Formula & Symmetry & System & Theory & Remark & Work function [eV] \\
\hline
AlRh₂Ta & I4/mmm & (100)-oriented surface, t_film = 10.1 Å & mBEEF & - & 4.73 \\
Zn₂AuZr & Fm-3m & (110)-oriented surface, t_film = 9.0 Å & r²SCAN+SOC & - & 4.29 \\
In₄ZnCa & Cmcm & (110)-oriented surface, t_film = 13.0 Å & r²SCAN & - & 3.64 \\
Al₂Cu₂Ni & Cm & (010)-oriented surface, t_film = 5.3 Å & WC & - & 4.25 \\
MnMoNbTa & F-43m & (110)-oriented surface, t_film = 8.8 Å & GGA-PBEsol & - & 4.63 \\
NbS₂ & P-6m2 & 2D sheet, 1 ML & r²SCAN+D3(BJ) & - & 6.23 \\
Zr₃Hf₂Se₄Te₆ & Cm & 2D sheet, 2 layers thick & r²SCAN & - & 4.97 \\
PdCrAs & Pnma & (010)-oriented surface, t_film = 3.8 Å & r²SCAN+SOC & - & 4.63 \\
PtFeSc₂ & P4/mmm & (110)-oriented surface, t_film = 4.5 Å & GGA-PBEsol & - & 3.22 \\
Rh₃Ir₇ & C2/m & (010)-oriented surface, t_film = 7.6 Å & LDA & - & 5.39 \\
CrMo₄Ta₃ & P4/mmm & (110)-oriented surface, t_film = 8.9 Å & HSEsol & - & 4.76 \\
Ru₄WTa₅ & P4/mmm & (101)-oriented surface, t_film = 9.4 Å & BLYP & - & 3.56 \\
ScPt2In & - & (110) film, about 9 Å thick & r²SCAN & doubtful & 4.14 \\
Al₃Ag & P4/nmm & (110)-oriented surface, t_film = 4.1 Å & mBEEF & - & 4.60 \\
Fe₂La₃B₂N₃ & I4/mmm & (100)-oriented surface, t_film = 5.5 Å & LDA & - & 3.01 \\
WTi₆O₁₂ & R-3 & (10-11)-oriented surface, t_film = 11.3 Å & GGA-PBEsol & - & 4.40 \\
Al₃CuCo₂ & P4/mmm & (110)-oriented surface, t_film = 10.0 Å & SOGGA & - & 4.84 \\
MoV₁₀ & C2/m & (001)-oriented surface, t_film = 11.2 Å & r²SCAN & - & 3.90 \\
AlZnAu₂Mg & P3m1 & (11-20)-oriented surface, t_film = 8.9 Å & LDA & - & 4.28 \\
RuIrCu & P4/nmm & (101) surface, 10.4 Å film & r²SCAN & - & 4.69 \\
ScAsTe & Pnma & (010) surface, 5.8 Å film & r²SCAN & - & 4.69 \\
Pd₂Mo & Cmcm & (001)-oriented surface, t_film = 11.1 Å & GGA-PBEsol & - & 5.09 \\
MgSc3In2 & - & (10-10) film, about 9 Å thick ({211} on the underlying cubic axes), with Al for the outermost In & r²SCAN & - & 3.59 \\
Mn₂YGeSi & - & (100) thin film, roughly 8 angstroms thick & r²SCAN & doubtful & 4.33 \\